interstitial H near the interfaces of the ZrO2/SiO2 stack on Si(001), 1.3 Å into the amorphous SiO2 from interface 1, the upper (001) face of Si against SiO2, bonded to 1 O at charge +1, bonded to 1 Si at charge -1, Fermi level at the VBM of Si, against H2 molecules by HISS (remark: one site in one model; not converged with the cell's size; its depth differs with its charge; not checked against measurements) → formation energy (q = -1) 2.15 eV
aqueous conversion of [VO(C6H5O2)2(H2O)2]⁺ (distorted octahedral, singlet, ligand bound by 2 phenolic O and 1 phenolic OH, protonated at coordinated phenolic O and phenolic O) to [VO(C6H5O2)2(H2O)3]⁺ (octahedral, singlet, ligand bound by 2 phenolic O, protonated at phenolic O ×2), balanced by liquid water; ligand, in any protonation state: catecholate by PBE0-D3(BJ)/SMD//B3LYP-D4 with no outer waters (remark: not checked against measurements) → change in standard Gibbs free energy at 25 °C 28.0 kJ mol⁻¹
carbon [#227], O-vacancy complex, net spin 2 μB at charge 0 and 3 μB at charge -1 by DD-r²SCAN (remark: the spin is unsure; such values missed their lab check) → full width at half maximum of the emission band at 0 K for hole capture at charge -1 0.29 eV
uncovered (111) face of copper, C atom (bonded to N and 3 C) of intact adsorbed tBuNH2, coverage 1.14 per nm² by PBEsol ΔSCF on r²SCAN+rVV10 geometries (remark: not checked against measurements; the hole is probably overscreened in this small cell) → core-level C 1s binding-energy shift (relative to C bonded to N and 3 C in gaseous tBuNH2, after adding the adsorbate-free surface's work function) -0.15 eV
interstitial H atom in amorphous InGaSnZnO of composition In:Ga:Sn:Zn = 2:1:1:2 by HISS + transition-state theory with r²SCAN prefactors (remark: a learned potential made the glass; the activation energy is too high, to judge by measurements on In-Ga-Zn oxides) → inter-sample standard deviation of the diffusivity activation energy, charge state +1, between 100 and 400 °C 0.22 eV
initially bare Mo(211), after adsorbing 6.2 Br per nm², reaction Br(g) → Br(surface), 0.97 nm² cell by rev-vdW-DF2//r²SCAN+rVV10 (remark: r2SCAN+rVV10 missed its lab check; r2SCAN+rVV10's magnetism here may be an artefact) → average reaction energy from zero to this coverage -4.05 eV
CH3C(CH)NC(CH2)NC(CH2)CH2 adsorbed on Al/Cu-terminated η2-CuAl(001) (axes b < c < a) by rev-vdW-DF2 (remark: this method missed its lab check) → formation energy referenced to gas-phase CH4, NH3 and H2 7.85 eV
non-bridging O bonded to one Al, replaced by F, near the interface of a-Al2O3 on single-layer WSe2, 1.2 Å into the amorphous Al2O3 from interface 2 by HSE06+D3(BJ) (remark: one site in one model; the defect moves or rebonds away from this site; includes a wider rearrangement of the stack; not checked against measurements) → passivation reaction energy (negative if exothermic) exchanging atoms with F2 molecules and O2 molecules (Fermi level at mid-gap of monolayer WSe2) -1.27 eV
Cl diffusion along the coherent interface of Ir(111) with Ru(0001), matched at 1:1 surface cells, rotated by 0°, Ru strained by 0.5% and 0.5% by PBEsol (remark: the same calculation in r2SCAN missed its lab check; an idealized interface; the defect probably lies lower away from the interface) → segregation energy relative to the most stable site in bulk Ir (negative = favourable) -0.67 eV
the aqueous cleavage of the Si-N bond of SiF3-NHSi(OH)3 (a cluster model of silicon nitride) by water, 3 further explicit waters, in pure water, associative path by ωB97M-V/C-PCM//B3LYP-D4 (remark: this method missed its lab check; no saddle was found, so a constrained structure stands in for it) → TS4 Gibbs energy ΔG referenced to the separate reactants at 25 °C (Si–N bond rupture) -11.9 kJ mol⁻¹
zinc-blende silicon carbide, Cu-for-Si substitution, 3C polytype, charge 0, spin 3/2, about Td symmetry, nucleus: Cu with 4 C at 2.01 Å, part of the defect and with the most spin by PBEsol on HSE06 geometries (remark: transition-metal guests' couplings missed their lab check; the orbital term is left out, and may be large) → anisotropic part (A∥ − A_iso)/2 of the ⁶³Cu hyperfine interaction 0.00 MHz
galena (lead sulfide), Sr-for-Pb substitution by DD-RSH-CAM → nearest-neighbour Sr–S distance, charge state 0 2.95 Å, off-centre displacement of the Sr atom at charge 0 0.00 Å